Computed values

DFT (r2SCAN) predicts that a neutral Au vacancy (site 2 of 2) in MgAu6Ag (space group P-6m2) (24-atom cell) has a density of states within about 0.4 eV of the Fermi energy of 0.262 states/eV per atom.

GAM predicts that Cd2SnGeP3As (space group P1) has a cell volume per atom of 25.8 Å³ per atom.

revTPSS predicts that As substituting for Ge in Si4Sn3Ge (space group P-43m) (1 in 4) has a density of states within about 0.4 eV of the Fermi energy of 0.173 states/eV per atom.

DFT (PBEsol) gives the (001) surface plane of Ag4BaSb2 (space group P4_2/mnm) (11.2 Å film) an electron work function of 3.97 eV.

DFT (r2SCAN) predicts that Ag2SbSn (space group P2_1/m) has a density of states within about 0.4 eV of the Fermi energy of 0.348 states/eV per atom.

hybrid DFT (HSE06) predicts that a neutral O vacancy in PuO (space group R-3m) (28-atom cell) has a cell spin magnetic moment of 0.001 μ_B and a largest local magnetic moment (spin contribution) of 4.495 μ_B.

DFT (r2SCAN) predicts that the (10-10) surface of Sc4RhAu2Ag (space group R-3m) (6.8 Å film) has a calculated band gap of 0.00 eV.

DFT (PBEsol) predicts that the (111) surface plane of BCo6Hf2 (space group Fm-3m) (8.6 Å film) has a surface formation energy of 2.83 J/m².

r²SCAN+SOC predicts that the (110) surface of HfZrAg2 (space group P4mm) (12.1 Å film) (remark: doubtful: it includes the strain energy of another functional's geometry) has a surface formation energy of 1.68 J/m².

DFT (PBEsol) gives a (101) film of Ti4SiBi2 (about 9 Å thick (on the ordered crystal's own axes), with Zr for the outermost Ti) an electron work function of 3.57 eV.

DFT (PBEsol) predicts that a (101) film of Ta4GeSi (about 8 Å thick) has an electron work function of 4.14 eV.

DFT (r2SCAN) predicts that Sc incorporated on the Ag sublattice (Sc(Ag)) in Ag3Pt (space group Pm-3m) (1 in 24) has a substitutional energy of -2.52 eV.